| Crystal | Symmetry | System | Method | Remark | Result |
|---|---|---|---|---|---|
| zinc-blende AlAs | - | vacant Al lattice site, charge -3, no free-carrier scattering | HSE06 (partly with r2SCAN force constants) + T-matrix and Boltzmann transport | the same calculation in r2SCAN missed its lab check on dopants that give free carriers; the defect's scattering is probably a little low; the change in the bonds probably reaches beyond the atoms calculated; a lower structure may have been missed; this charge state may not be the stable one | κph (T = 300 K, n_def = 1 × 10¹⁷ cm⁻³) 99.4 W/mK; lattice thermal conductivity at room temperature for a defect concentration of 1 × 10¹⁸ cm⁻³ 93.7 W/mK; kL (300 K, defect conc. 1e19 cm⁻³) 67.4 W/mK; lattice thermal conductivity at room temperature for a defect concentration of 1 × 10²⁰ cm⁻³ 28.5 W/mK; lattice thermal conductivity κL (300 K, 1e21 defects/cm³) 9.58 W/mK |
| B3 AlSb | - | Al-site Cu (CuAl), charge -2, no free-carrier scattering, 1e20 defects/cm³ | PBEsol (partly with r2SCAN force constants) + T-matrix and Boltzmann transport | the same calculation in r2SCAN missed its lab check on dopants that give free carriers; the defect's scattering is probably a little low | lattice thermal conductivity κL at room temperature for a boundary mean free path of 20 nm 3.99 W/mK; lattice thermal conductivity κL at room temperature for a boundary mean free path of 100 nm 8.58 W/mK; lattice thermal conductivity κL at room temperature for a boundary mean free path of 1000 nm 17.1 W/mK |
| rock-salt MgO | - | Mg-site Zr (ZrMg), charge +2, no free-carrier scattering, 1e20 defects/cm³ | PBEsol (partly with r2SCAN force constants) + T-matrix and Boltzmann transport | the same calculation in r2SCAN missed its lab check on dopants that give free carriers; the defect's scattering is probably a little low | κL (300 K, defect IFC perturbation only) 45.3 W/mK |
| wurtzite BeO | No. 186 | Be-site Cr (CrBe), charge -1, 5 unpaired electrons, no free-carrier scattering, 1e20 defects/cm³, averaged over directions | PBEsol (partly with r2SCAN force constants) + T-matrix and Boltzmann transport | the same calculation in r2SCAN missed its lab check on dopants that give free carriers; the defect's scattering is probably a little low; leaves out scattering by the defect's spin or reorientation | κL (300 K, defect IFC perturbation only) 178 W/mK |
| diamond cubic Si | Fd-3m | Y on Si's site, charge -1, Y relaxed off the site, no free-carrier scattering, 1e20 defects/cm³ | r2SCAN + T-matrix and Boltzmann transport | this method missed its lab check on dopants that give free carriers; rough, as an atom is too loosely held to be harmonic | lattice thermal conductivity κL at room temperature for a boundary mean free path of 20 nm 11.0 W/mK; lattice thermal conductivity κL at room temperature for a boundary mean free path of 100 nm 18.2 W/mK; lattice thermal conductivity κL at room temperature for a boundary mean free path of 1000 nm 24.9 W/mK |
| diamond (C) | - | substitutional I (IC), charge +1, no free-carrier scattering | PBEsol (partly with r2SCAN force constants) + T-matrix and Boltzmann transport | the same calculation in r2SCAN missed its lab check on dopants that give free carriers; rough, as it's largely extrapolated to long waves; from a small supercell, whose images affect the defect strongly; the force constants are rough | lattice thermal conductivity κL (300 K, 1e21 defects/cm³) 85.9 W/mK |
| 4H-SiC | P63mc | Mo on Si's site, 4H polytype, quasi-cubic (k) Si site, neutral, 2 unpaired electrons, averaged over directions | HSE06 (partly with r2SCAN force constants) + T-matrix and Boltzmann transport | the same calculation in r2SCAN missed its lab check; leaves out scattering by the defect's spin or reorientation; from a small supercell, whose images affect the defect strongly | κph (T = 300 K, n_def = 1 × 10¹⁷ cm⁻³) 466 W/mK; lattice thermal conductivity at room temperature for a defect concentration of 1 × 10¹⁸ cm⁻³ 433 W/mK; kL (300 K, defect conc. 1e19 cm⁻³) 333 W/mK; lattice thermal conductivity at room temperature for a defect concentration of 1 × 10²⁰ cm⁻³ 177 W/mK |
| zinc-blende GaP | F-43m | vacancy on Ga's site, charge -3, no free-carrier scattering | PBEsol (partly with r2SCAN force constants) + T-matrix and Boltzmann transport | the same calculation in r2SCAN missed its lab check on dopants that give free carriers; the defect's scattering is probably a little low; the change in the bonds probably reaches beyond the atoms calculated; from a small supercell, whose images affect the defect strongly; a lower structure may have been missed; this charge state may not be the stable one | κph (T = 300 K, n_def = 1 × 10¹⁷ cm⁻³) 96.3 W/mK; lattice thermal conductivity at room temperature for a defect concentration of 1 × 10¹⁸ cm⁻³ 90.8 W/mK; kL (300 K, defect conc. 1e19 cm⁻³) 64.3 W/mK; lattice thermal conductivity at room temperature for a defect concentration of 1 × 10²⁰ cm⁻³ 27.5 W/mK; lattice thermal conductivity κL (300 K, 1e21 defects/cm³) 9.73 W/mK |
| ZnInGaO4 | No. 160 | Ga-site Sn (SnGa), ordered model, charge +1, no free-carrier scattering, 1e20 defects/cm³, averaged over directions | PBEsol (partly with r2SCAN force constants) + T-matrix and Boltzmann transport | the same calculation in r2SCAN missed its lab check on dopants that give free carriers; the real, disordered material conducts heat much less well | κL (300 K, defect mass perturbation only) 22.4 W/mK |
| wurtzite GaN | P63mc | Cl on N's site, charge +2, no free-carrier scattering, 1e20 defects/cm³, averaged over directions | PBEsol (partly with r2SCAN force constants) + T-matrix and Boltzmann transport | the same calculation in r2SCAN missed its lab check on dopants that give free carriers; the defect's scattering is probably a little low | lattice thermal conductivity κL at room temperature for a boundary mean free path of 20 nm 14.9 W/mK; lattice thermal conductivity κL at room temperature for a boundary mean free path of 100 nm 31.4 W/mK; lattice thermal conductivity κL at room temperature for a boundary mean free path of 1000 nm 60.7 W/mK |
| wurtzite AlN | No. 186 | Al-site W (WAl), charge +3, no free-carrier scattering, 1e20 defects/cm³, averaged over directions | PBEsol (partly with r2SCAN force constants) + T-matrix and Boltzmann transport | the same calculation in r2SCAN missed its lab check on dopants that give free carriers; the defect's scattering is probably a little low | κL (300 K, defect IFC perturbation only) 181 W/mK |
| α-Al2O3 | No. 167 | Al-site Sr (SrAl), charge -1, Sr relaxed off the site, no free-carrier scattering, 1e20 defects/cm³, averaged over directions | PBEsol (partly with r2SCAN force constants) + T-matrix and Boltzmann transport | the same calculation in r2SCAN missed its lab check on dopants that give free carriers | κL (300 K, defect mass perturbation only) 30.1 W/mK |
| cubic InP | No. 216 | P-site Sn (SnP), charge -1, no free-carrier scattering, 1e20 defects/cm³ | r2SCAN + T-matrix and Boltzmann transport | this method missed its lab check on dopants that give free carriers; the defect's scattering is probably a little low | κL (300 K, defect IFC perturbation only) 35.2 W/mK |
| cubic BAs | - | Cr in an interstitial position (Cr_i), neutral, 1e20 defects/cm³ | HSE06 (partly with r2SCAN force constants) + T-matrix and Boltzmann transport | the same calculation in r2SCAN missed its lab check; from a small supercell, whose images affect the defect strongly | lattice thermal conductivity κL at room temperature for a boundary mean free path of 20 nm 15.5 W/mK; lattice thermal conductivity κL at room temperature for a boundary mean free path of 100 nm 33.8 W/mK; lattice thermal conductivity κL at room temperature for a boundary mean free path of 1000 nm 61.5 W/mK |
| bixbyite In2O3 | No. 206 | O-site C (CO), charge +4, C relaxed off the site, like an interstitial beside a vacancy, no free-carrier scattering | PBEsol (partly with r2SCAN force constants) + T-matrix and Boltzmann transport | the same calculation in r2SCAN missed its lab check on dopants that give free carriers; the defect's scattering is probably a little low; the change in the bonds probably reaches beyond the atoms calculated; rough, as it's largely extrapolated to long waves; rough, as an atom is too loosely held to be harmonic | lattice thermal conductivity κL (300 K, 1e21 defects/cm³) 3.94 W/mK |
| Ge-I | - | substitutional Ca (CaGe), charge -2, Ca relaxed off the site, like an interstitial beside a vacancy, no free-carrier scattering, 1e20 defects/cm³ | r2SCAN + T-matrix and Boltzmann transport | this method missed its lab check on dopants that give free carriers | lattice thermal conductivity κL at room temperature for a boundary mean free path of 20 nm 5.41 W/mK; lattice thermal conductivity κL at room temperature for a boundary mean free path of 100 nm 8.81 W/mK; lattice thermal conductivity κL at room temperature for a boundary mean free path of 1000 nm 13.2 W/mK |